*Al(CH$_{3}$)$_{2}$ClI → *Al(CH$_{3}$)$_{2}$I + *Cl on Al$_{3}$Ta(110) (Al-terminated)
functional: RPBE//rev-vdW-DF2
remark: this method puts whole depositions too far uphill
Δ$_{r}$E for separately adsorbed species: 0.02 eV

CH$_{3}$CHO* + O* → CH$_{3}$CO* + OH* on Mo(110)
functional: RPBE//rev-vdW-DF2
remark: not checked against measurements
Δ$_{r}$E for separately adsorbed species: 0.59 eV

the reaction Ru(dmpd)* + O* → Ru(CH3C(CH)CHC(CH2)CH3)* + OH* on Ru(0001), dmpd: 2,4-dimethylpentadienyl
functional: r²SCAN+rVV10//rev-vdW-DF2
remark: this method puts whole depositions too far uphill
Δ$_{r}$E for separately adsorbed species: 0.47 eV

surface reaction CH$_{2}$CH_ads → C$_{2}$H$_{2}$_ads + H_ads on NiAl(110), Al/Ni termination
functional: rev-vdW-DF2
remark: not checked against measurements
Δ$_{r}$E for separately adsorbed species: -0.33 eV

CCHCHCHCCHCHC* dissociation into CHCHCHC* and CCHCHC* on I-precovered Rh(111) (3.0 I/nm²), in-plane cell area 1.01 nm²
functional: rev-vdW-DF2
remark: not checked against measurements
Δ$_{r}$E for separately adsorbed species: -0.17 eV

clean strained-Si (001) surface (2×1, −3.0% in-plane strain), reaction Al (second layer) + Si (top layer) → Al (top layer) + Si (second layer) (direct exchange between the top two layers; the two bonded atoms swap places directly, with no adatom or vacancy to help), A = 2.22 nm² per surface cell
functional: RPBE//r²SCAN+rVV10
remark: not checked against measurements; the reference surface relaxed to a lower form
reaction energy: -0.37 eV
reaction energy into the product at the optimal site identified: -0.45 eV

amorphous Al$_{2}$O$_{3}$ surface with an OH density of 7.2 nm⁻², reaction [C5H7O2]* + MoO2Cl2 → Cl* + [C5H7O2]MoO2Cl* at a full inhibitor layer of acetylacetone (enol) (bound by Hacac + OH* → C5H7O2* + H2O; 3.6 per nm²), less one molecule per cell,, A = 1.11 nm² per cell
functional: optB88-vdW//r²SCAN+rVV10
remark: not checked against measurements; a surface atom is drawn up, over an unknown barrier; one patch of a glass that a learned potential made; the slab has a lower form
E(adsorbed products) − E(separated reactants): -0.30 eV

surface reaction Al(CH$_{3}$)Cl_ads → Al(CH$_{3}$)_ads + Cl_ads on RhAl(110), Al/Rh termination
functional: RPBE//rev-vdW-DF2
remark: this method puts whole depositions too far uphill
Δ$_{r}$E for separately adsorbed species: 0.04 eV

methylated amorphous SiO2 (a model of SiOCH), with 2.8 Si-CH3 and 1.4 OH per nm², reaction Ru(PhEt)(Et-chd) → Ru(PhEt)* + Et-chd (Ru(PhEt)(Et-chd) = (1-ethyl-1,4-cyclohexadiene)(ethylbenzene)ruthenium) at a full inhibitor layer of butylphosphonic acid (bound by BuPO3H2 + OH* → PC4H10O3* + H2O; 0.7 per nm²), 1.45 nm² cell
functional: r²SCAN+rVV10
remark: not checked against measurements; one patch of a glass that a learned potential made; the slab may have a lower form
overall energy change of reaction from isolated reactants to isolated products: 3.31 eV

adsorbate-free Si(001)-(2×1), reaction PH2C(CH3)3(g) → PHC(CH3)3* + H* (dissociative adsorption) at neighbouring atoms of two dimers in one row (bare Si and bare Si), A = 2.36 nm² per surface cell
functional: HSE06-D3(BJ)//r²SCAN+rVV10
remark: not checked against measurements; the path was followed in a higher electronic state
overall reaction energy, from the separated reactants to the product: -2.39 eV

surface reaction CH$_{3}$C(O)CHO_ads → CH$_{3}$C(CH)O_ads + O_ads on single-crystal Cu(111)
functional: r²SCAN+rVV10//rev-vdW-DF2
remark: not checked against measurements
Δ$_{r}$E for separately adsorbed species: 0.16 eV

amorphous HfO$_{2}$ surface with an OH density of 6.7 nm⁻², reaction Hf(NMe2)4 → HfC8H24N4(H)* (in which the surface's O-H bond parts, with what it took from the surface in brackets; Hf(NMe2)4 = tetrakis(dimethylamido)hafnium) at a full inhibitor layer of aniline (bound by aniline + OH* → C6H6N* + H2O; 4.2 per nm²), less one molecule per cell,, A = 1.19 nm² per cell
functional: r²SCAN+rVV10
remark: not checked against measurements; one patch of a glass that a learned potential made
E(adsorbed products) − E(separated reactants): -1.35 eV